K6PdPt2 (Immm), no spin; DFT-PBE; E$_{form}$ 0.0 eV/atom
MnNiAs (P$\bar{6}$2m); DFT-r2SCAN; E$_{form}$ -0.4 eV/atom
CsCl-type YTl (Pm$\bar{3}$m); derived from the RPA on formation and cohesion (on PBEsol's orbitals); compound E$_{f}$ per Tl atom (RPA) -0.90 eV
ScFe$_{2}$Co (R$\bar{3}$m); DFT-r2SCAN; crystal density 6.38 g/cm3; decomposition energy (negative if stable) 70 meV atom⁻¹; cohesive energy of the solid 4.69 eV/atom; DOS at the Fermi level 0.40 per eV per atom
Ni$_{2}$AlGe (Fm$\bar{3}$m); DFT-PBE; crystal density 7.28 g/cm3; decomposition energy (negative if stable) 111 meV atom⁻¹; cohesive energy of the solid 4.54 eV/atom; DOS at the Fermi level 0.35 per eV per atom
PbNb$_{5}$Se$_{8}$ (C2/m); DFT-r2SCAN; crystal density 7.31 g/cm3; decomposition energy (negative if stable) 87 meV atom⁻¹; cohesive energy of the solid 4.84 eV/atom; DOS at the Fermi level 0.33 per eV per atom
Ca$_{2}$Y$_{2}$S$_{5}$ (Cmcm); r2SCAN+rVV10; first-stage gravimetric sulfur release capacity 3.4 %
PrPt3Be (P4mm); DFT-PBE; E$_{form}$ -0.9 eV/atom
Li$_{2}$HgO$_{2}$ (Amm2); DFT-r2SCAN; E$_{form}$ -1.4 eV/atom
Cu$_{2}$S (P$\bar{1}$); DFT-r2SCAN; magnetic moment per atom 0.0 μB/atom
Mg$_{2}$Mn$_{3}$Si$_{5}$P$_{10}$ (P1); DFT-r2SCAN; average volume per atom 20 Å^3/atom
Rb2SnI6 (P21/c); r2SCAN+rVV10; crystal density 4.64 g/cm3; decomposition energy (negative if stable) -32 meV atom⁻¹; cohesive energy of the solid 2.56 eV/atom
palmierite-type Ba$_{3}$Nb$_{2}$O$_{8}$ (R$\bar{3}$m); DD-r2SCANH with spin-orbit coupling; DD-r²SCANH E$_{g}$(min. direct) − E$_{g}$(fundamental) 0.09 eV
GdY2H5 (I-4m2); DFT-r2SCAN; magnetic moment per atom 0.0 μB/atom
Fe$_{5}$Co$_{3}$ (Cmmm); DFT-r2SCAN; average volume per atom 11 Å^3/atom
VFeBC (Cmcm); DFT-r2SCAN; E$_{form}$ -0.4 eV/atom